First-principles data

Formula	Space group	System	Functional	Remark	Result
O_i near the a-HfO2/a-In2O3 interface	-	1.1 Å into the amorphous In2O3 from interface 2, bonded to 2 In + 1 O at charge +2, bonded to 1 Hf + 3 In at charge -2	HISS	one site in one model; the glass itself may hold the carrier; includes a wider rearrangement of the stack; the defect moves or rebonds away from this site; not converged with the cell's size; the same calculation in HSE06 missed its lab check	0/-2 trap level above the valence band edge of amorphous In2O3 2.43 eV
hafnium zirconate	P21	Cd_Zr, an ordered alloy	HSE06	this charge state isn't settled	shortest Cd–O bond length, q = -2 2.15 Å; magnitude of the Cd displacement from its lattice site for defect charge -2 0.08 Å
gaseous TeCl(NMe2)	-	name: chloro(dimethylamido)tellurium	binary-encounter-Bethe (BEB) theory on G0W0 levels//ωB97X-D3(BJ)	not checked against measurements	total ionization cross section at an incident electron energy of 70 eV 17.3 Å²; total ionization cross section at an incident electron energy of 100 eV 16.4 Å²; total ionization cross section at an incident electron energy of 200 eV 12.6 Å²; total ionization cross section at an incident electron energy of 500 eV 7.15 Å²; total ionization cross section at an incident electron energy of 1000 eV 4.28 Å²
HfSiO4	I41/amd	Zr migration by the interstitial mechanism, path: the lowest for long-range travel along one line, charge +4	HSE06	a rival form or path lies close; not checked against measurements	activation volume for migration (positive when the barrier increases with pressure) 2.1 Å³; biaxial strain sensitivity of the activation energy for migration, (001) plane, tension positive -331 meV/%; strain sensitivity of the diffusion (migration) barrier, ∂E_m/∂ε, uniaxial stress along [100], tension positive -157 meV/%